Calculations on ScP on AlAs(001) with r²SCAN with HSE06 band edges (remark: this method failed its lab check) yield an n-type Schottky barrier height of 0.60 eV and a p-type Schottky barrier height of 1.39 eV. With r²SCAN+rVV10, we obtain for Au(111) bonded to Nb2O5(111) (remark: this method failed a lab check: a work of adhesion's change between two substrates) an interfacial work of separation of 0.49 J/m², a Wad (capped at 2γ_metal) of 0.49 J/m² and a contact angle θ of 127 degrees. With r²SCAN with HSE06 band edges, we obtain for a film of ErZn12 on Cd2SeTe(001) (remark: this method failed its lab check; 4f levels left out) an n-type Schottky barrier height of -0.04 eV and a p-type Schottky barrier height of 1.14 eV. Calculations on CuPd(110) bonded to BaO-terminated BaSnO3(001) with r²SCAN+rVV10 yield a metal–substrate distance of 2.42 Å. With r²SCAN+rVV10 with HSE06 band edges, we obtain for Pbam PbZrO3(001) on P4/nmm CaHI(001) a valence band offset of the film with respect to the substrate of 1.22 eV and a conduction band offset of the film with respect to the substrate of 0.84 eV. With r²SCAN+rVV10, we obtain for bilayer GeBi2Te4 (remark: this method failed a lab check: work of separation) a work of adhesion of 0.311 J/m². With r²SCAN+rVV10, we obtain for the Ti3Al(0001)/Sb2Te2Se(0001) interface a shortest film–substrate distance of 2.66 Å and an interfacial dipole energy of 0.24 eV. With HSE06 + SOC, we obtain for GaP/Al0.5625Ga0.4375P on a (110) GaP substrate a conduction band offset of the second layer with respect to the first layer of -0.344 eV, a valence band offset of the first layer with respect to the second layer of 0.323 eV, a calculated energy gap of the first layer of 2.218 eV and a calculated energy gap of the second layer of 2.197 eV. With r²SCAN with HSE06 band edges, we obtain for a film of Ca on AlP(110) (remark: this method failed a lab check: a barrier's change between two contacts on one III–V crystal; this method failed a lab check: a barrier's change between two nitrides or other such compounds on Si or Ge) an n-type Schottky barrier height of 0.47 eV and a p-type Schottky barrier height of 1.79 eV. With r²SCAN with HSE06 band edges, we obtain for a film of Yb on BeTe(110) (remark: this method failed a lab check: a barrier's change between two contacts on one III–V crystal; this method failed a lab check: a barrier's change between two nitrides or other such compounds on Si or Ge) an n-type Schottky barrier height of 0.92 eV and a p-type Schottky barrier height of 1.49 eV. With r²SCAN+rVV10, we obtain for the RuAl(100)/Nb2Se9(001) interface (remark: this method failed a lab check: work of separation) an interfacial work of separation of 4.15 J/m². With r²SCAN+rVV10, we obtain for the TaC(100)/Ba2ZrS4(001) interface (remark: this method failed a lab check: work of separation) an interfacial work of separation of 0.77 J/m². Calculations on P-4m2 InGaSb2(100) [zincblende (110)] on F-43m CdTe(110) with r²SCAN+rVV10 yield an interfacial work of separation of 0.92 J/m², a shortest cross-interface distance d_min of 2.71 Å and a dipole at the interface of -0.04 eV. With HSE06, we obtain for TiGe2(010)/Ge(001), F interstitial at the interface (1.24×10¹⁴ cm⁻²) (remark: another sort of site lies lower; the contact is strongly strained; an idealized interface; the same calculation in r2SCAN failed its lab check) an E(interstitial in Ge interior) − E(main interface site) of 1.61 eV, a ΔE (interface interstitial minus main interface site) of -0.01 eV, an energy change on moving the impurity from the main interface site to the Ge site in the first atomic layer of TiGe2 of -0.56 eV and a ΔE (main interface site → interstitial site in bulk TiGe2) of 1.59 eV. With r²SCAN+rVV10, we obtain for P63/mmc Ru(0001) on Fd-3m Bi2Ru2O7(111) an interfacial work of separation of 2.74 J/m², a shortest film–substrate distance of 2.02 Å and a contact potential difference of 1.36 eV. Calculations on Pd(001) bonded to polar orthorhombic hafnia-type ZrO2(210) with r²SCAN+rVV10 yield a metal–substrate distance of 1.95 Å. With r2SCAN, we obtain for PdPb2 on AlGaAs2(001) a specific interfacial energy of 0.72 J/m². With r²SCAN+rVV10, we obtain for the monoclinic HfZrO4(001)/Cu(100) interface (remark: this method missed its lab check) an out-of-plane static εr of the film of 19.8. With r²SCAN with HSE06 band edges, we obtain for a film of Ir on CdZnTe2(110) (remark: this method failed a lab check: a barrier's change between two contacts on one III–V crystal; this method failed a lab check: a barrier's change between two nitrides or other such compounds on Si or Ge) an n-type Schottky barrier height of 0.63 eV and a p-type Schottky barrier height of 0.84 eV. Calculations on a film of Lu on CdS(0001) with r²SCAN with HSE06 band edges (remark: this method failed a lab check: a barrier's change between two contacts on one III–V crystal; this method failed a lab check: a barrier's change between two nitrides or other such compounds on Si or Ge) yield an n-type Schottky barrier height of 0.07 eV and a p-type Schottky barrier height of 2.10 eV. Calculations on Al0.9375Ga0.0625As/MgSe on a (110) GaAs0.6875Sb0.3125 substrate with HSE06 + SOC (remark: this method failed a lab check: barrier for electrons) yield a conduction band offset of the second layer with respect to the first layer of 0.037 eV. With r²SCAN+rVV10 with HSE06 band edges, we obtain for I4/mcm Mo2B(101) on P21 Te2O5(001) (remark: this method failed a lab check: a barrier's change between two metals on one substrate) an n-type Schottky barrier height of 0.69 eV and a p-type Schottky barrier height of 2.65 eV. Calculations on Fm-3m LiBr(110) on Pmc21 AlGaN2(100) [wurtzite (11-20)] with r²SCAN+rVV10 yield an interfacial work of separation of 0.87 J/m², a shortest film–substrate distance of 1.91 Å and an interfacial dipole energy of -0.53 eV. Calculations on the RbCl(110)/SiC(110) [F-43m] interface with r²SCAN+rVV10 yield an interfacial work of separation of 0.61 J/m², a shortest film–substrate distance of 2.27 Å and an interfacial dipole energy of -2.89 eV. Calculations on substitutional Se on the As site at the Au(001)/GaAs(001) interface (1.56×10¹⁴ cm⁻²) with r2SCAN (remark: a lone dopant may differ; an idealized interface; this method failed its lab check on Si and Ge) yield a site energy when replacing arsenic in the interior of GaAs, with the main interface site taken as zero of 0.95 eV, an energy on the As site in the eighth atomic layer of GaAs relative to the main interface site of 0.75 eV, a relative energy for As-site substitution in the fourth GaAs atomic layer (main interface site = 0) of 0.31 eV and a dopant energy on the As lattice site in the second GaAs atomic layer from the interface, relative to the primary interface site of 0.00 eV. Calculations on β-Al0.25In0.5Ga1.25O3/β-Al0.25In0.25Ga1.5O3 on a (010) β-In0.5Ga1.5O3 substrate with a dielectric-dependent hybrid + SOC (remark: this method failed a lab check: barrier for holes) yield a valence band offset of the first layer with respect to the second layer of 0.058 eV. Calculations on the ZnGa2O4(100)/Pd(100) interface with r²SCAN+rVV10 (remark: an idealized interface; this method failed its lab check) yield a frozen-ion inverse interfacial capacitance of -2.0 m²/F and an EOT adder in the frozen-ion approximation of -0.7 Å. With r²SCAN+rVV10, we obtain for Pmc21 ScAlN2(010) [wurtzite (10-10)] on Fm-3m GeTe(110) an interfacial work of separation of 1.50 J/m², a shortest film–substrate distance of 1.94 Å and an interfacial dipole energy of -2.20 eV. Calculations on the WC(11-20)/MoSe2(0001) interface with r²SCAN+rVV10 yield a shortest film–substrate distance of 2.62 Å and an interfacial dipole energy of 0.33 eV. Calculations on the MgF2(110)/CdSiAs2(101) interface with r²SCAN+rVV10 yield an interfacial work of separation of 0.38 J/m², a shortest film–substrate distance of 2.38 Å and an interfacial dipole energy of 0.03 eV. With r²SCAN with HSE06 band edges, we obtain for a film of Er3Si5 on 3C-SiC(100) (remark: this method failed its lab check; 4f levels left out) an n-type Schottky barrier height of 0.09 eV and a p-type Schottky barrier height of 2.13 eV. Calculations on MoSi2(110)/Si(001) interface with Se substituted for Si (0.56×10¹⁴ cm⁻²) with r2SCAN (remark: an idealized interface; this method failed its lab check) yield a change in electron barrier height upon doping of -0.13 eV.